rev-vdW-DF2 run on reaction MoH2Cp2* → MoH2(Cp)* + (Cp)* on Si-terminated Mo5Si3(110) (remark: the saddle has no imaginary mode on a rigid slab; DFT didn't follow the whole path) finished: d(Mo–C) at the transition state for the bond being cleaved = 2.66 angstrom, transition-state net Bader charge of the adsorbate = -0.29 e, zero-point energy correction to the forward activation energy = -0.11 eV
rev-vdW-DF2 run on reaction Mo(cyclo[CCHCHCHCHCH])(C6H6)* → Mo(C6H6)* + cyclo[CCHCHCHCHCH]* on Mo/Si-terminated tetragonal MoSi2(110) finished: d(Mo–C) at the transition state for the bond being cleaved = 2.99 angstrom, rigid-slab imaginary frequency at the first-order saddle point, given as a positive number = 97 1/cm, transition-state net Bader charge of the adsorbate = -0.19 e, zero-point energy correction to the forward activation energy = -0.01 eV